Calculated properties

According to r2SCAN meta-GGA, a (20-1)-oriented In3PdSr2 surface (Cm) (remark: on the first side of (20−1), C next to Sr, H to Pd and Sr) has a r2SCAN CH4* dissociation barrier of 1.25 eV, a r2SCAN activation energy for CH4 dissociation from the gas phase of 1.091 eV and a TS energy for CH4 bond scission calculated with the r2SCAN meta-GGA of 1.09 eV.

According to r2SCAN meta-GGA, the (001) surface of Sc4Sn2N (I4/mmm) (remark: on (001), C next to Sc, H to Sc and Sn) has a r2SCAN CH4* dissociation barrier of 1.73 eV, a r2SCAN activation energy for CH4 dissociation from the gas phase of 1.548 eV and a TS energy for CH4 bond scission calculated with the r2SCAN meta-GGA of 1.55 eV.

According to r2SCAN meta-GGA, a (010)-oriented Ga2Ca2O5 surface (Ima2) (remark: on (010), C next to Ga, H to Ca and O) has a r2SCAN CH4* dissociation barrier of 1.07 eV, a r2SCAN activation energy for CH4 dissociation from the gas phase of 0.829 eV and a TS energy for CH4 bond scission calculated with the r2SCAN meta-GGA of 0.83 eV.

According to r2SCAN meta-GGA, the (11-21) surface of YMgAu (P-62m) (remark: on the MgAu side of (11−21), next to Y) has a r2SCAN CH4* dissociation barrier of 1.06 eV, a r2SCAN activation energy for CH4 dissociation from the gas phase of 0.899 eV and a TS energy for CH4 bond scission calculated with the r2SCAN meta-GGA of 0.90 eV.